Rh3SnB in P4/mbm
functional: r2SCAN
B0: 217 GPa

La3Sb2Te in Immm
functional: PBEsol
B0: 59 GPa

LiCuTe in F-43m
functional: r2SCAN+rVV10
B0: 61 GPa

barium strontium nickel fluoride (Ba7SrNi8F32) in P1
functional: r2SCAN+U
B0: 65 GPa

thorium tin germanide (ThSnGe) in Cmcm
functional: r2SCAN+rVV10
B0: 91 GPa

zinc hypophosphite in Pmma
functional: r2SCAN+rVV10
B0: 33 GPa

monoclinic SrBiO3
functional: r2SCAN
B0: 122 GPa

U2V2O11 in P21/c
functional: r2SCAN
B0: 41 GPa